Simulation summary

| formula | symmetry | case | functional | remark | isotropic HFCC of ²⁹Si [MHz] | b(²⁹Si) (A∥ = a + 2b) [MHz] |
|---|---|---|---|---|---|---|
| 4H-silicon carbide | - | Sc-on-Si substitution adjacent to a F-on-C substitution, 4H polytype, charge -1, spin 1/2, on the hexagonal site of Si and the quasi-cubic site of C, about Cs symmetry, nucleus: Si with 4 C at 1.84 to 1.89 Å, 5.16 Å from the atom with the most spin, mean of 2 alike | DD-PBE0 on HSE06 geometries | the isotropic part lacks core polarization | -8.72 | -0.96 |
| diamond cubic silicon | Fd-3m | Mn interstitial defect adjacent to Au at a substitutional site, charge +1, spin 3/2, about C3v symmetry, nucleus: Si with 4 Si at 2.35 to 2.37 Å, 6.08 Å from the atom with the most spin, mean of 6 alike | PBEsol on HSE06 geometries | may be spin-contaminated; sensitive to the k-mesh; the isotropic part lacks core polarization | 2.89 | 0.81 |